* barium cobalt oxide Ba3CoO6 in C2/m: r²SCAN total magnetic moment per atom 0.30 Bohr magnetons per atom
* Nb-Co-Ag compound NbCo4Ag in F-43m: GGA-PBEsol total magnetic moment per atom 0.51 Bohr magnetons per atom
* chromium tin oxide CrSnO2 in P63/mmc: MVS total magnetic moment per atom 0.74 Bohr magnetons per atom
* iron nickel zinc carbide Fe3Ni3Zn2C2 in Fmmm: TM total magnetic moment per atom 0.44 Bohr magnetons per atom
* Co2NiGa in F-43m: HSEsol total magnetic moment per atom 0.85 Bohr magnetons per atom
* Zr-V-Re compound Zr2VRe in R-3m: WC total magnetic moment per atom 0.00 Bohr magnetons per atom
* zirconium niobium rhenium sulfide ZrNb2ReS8 in P3m1, under biaxial strain of -1.6% in the (0001) plane: HISS (remark: doubtful) total magnetic moment per atom 0.16 Bohr magnetons per atom
* V3HfCN3 in I4mm, on the lattice of Ti3HfCN3: AM05 total magnetic moment per atom 0.09 Bohr magnetons per atom
* Mn2Fe2HfZrSi4 in C222: SOGGA total magnetic moment per atom 0.77 Bohr magnetons per atom
* hafnium ruthenium cobalt silicide HfRuCoSi in F-43m: OFR2 total magnetic moment per atom 0.25 Bohr magnetons per atom
* calcium vanadium oxide Ca5VO6 in C2/m, [010] axis strained uniaxially by +1%: vdW-DF-C09 (remark: not the ground state) total magnetic moment per atom 0.25 Bohr magnetons per atom
* manganese silicide Mn3Si in Pm-3n: r²SCAN (remark: doubtful: the run may have ended in a false, metastable or unconverged electronic or spin state) total magnetic moment per atom 1.25 Bohr magnetons per atom
* MnAsS4 in C2/m: r²SCAN total magnetic moment per atom 0.38 Bohr magnetons per atom
* tin iron iodide SnFe2I6 in C2/m: r2SCAN+rVV10 total magnetic moment per atom 0.89 Bohr magnetons per atom
* silver manganese indium telluride AgMnInTe3 in P1, under biaxial strain of +1.5% in the (100) plane: GGA-PBEsol total magnetic moment per atom 0.00 Bohr magnetons per atom
* Pt-Ni-Pd compound Pt8NiPd in P4/m, under biaxial strain of -1.6% in the (001) plane: GGA-PBEsol total magnetic moment per atom 0.13 Bohr magnetons per atom
* Heusler TaCo2Ga: HSE total magnetic moment per atom 0.50 Bohr magnetons per atom
* Mn-Fe-Zn compound MnFe2Zn4 in R-3m: GGA-PBEsol total magnetic moment per atom 0.84 Bohr magnetons per atom
* BaIrSiO6 in P312: r2SCAN+rVV10 total magnetic moment per atom 0.32 Bohr magnetons per atom
* nickel rhenium oxide NiRe2O8 in P-3m1, under biaxial strain of +3% in the (0001) plane: LDA+U total magnetic moment per atom 0.18 Bohr magnetons per atom
* Mn-Ir-Al compound MnIr2Al3 in P4/mmm: r2SCAN+SOC total magnetic moment per atom 0.37 Bohr magnetons per atom
* Fe-Pt compound Fe2Pt in Fd-3m: PBEsol+SOC total magnetic moment per atom 1.64 Bohr magnetons per atom
* CsCl-type CoSi in Pm-3m, [001] axis strained uniaxially by +1%: LDA total magnetic moment per atom 0.11 Bohr magnetons per atom
* vanadium lead iodide VPb2I6 in C2/m, in the unit cell of VSn2I6: N12 total magnetic moment per atom 0.33 Bohr magnetons per atom